Compound & Theory & Result \\
\hline
gas-phase oxidative addition Ru(CH3)Cp(CO) + GeH4 → RuH(GeH3)(CH3)Cp(CO) & ωB97X-D3(BJ) & Ru partial charge in the first reactant (Hirshfeld scheme) 0.32 e; second reactant's reacting Ge–H bond length 1.53 Å; Mayer bond order in reactant 2 of the Ge–H bond involved in the reaction 0.96; Hirshfeld charge on Ge in the second reactant 0.24 e \\
gas-phase reaction of Ru(C$_6$H$_6$) with SiHCl$_3$ giving the oxidative-addition product RuH(SiCl$_3$)(C$_6$H$_6$) & ωB97X-V & Ru partial charge in the first reactant (Hirshfeld scheme) 0.20 e \\
gas-phase reaction of Ru(CO)$_4$ with H$_2$S giving the oxidative-addition product RuH(SH)(CO)$_4$ & ωB97X-D3(BJ) & Ru partial charge in the first reactant (Hirshfeld scheme) 0.13 e; second reactant's reacting S–H bond length 1.34 Å; Mayer bond order in reactant 2 of the S–H bond involved in the reaction 0.99; Hirshfeld charge on S in the second reactant -0.13 e \\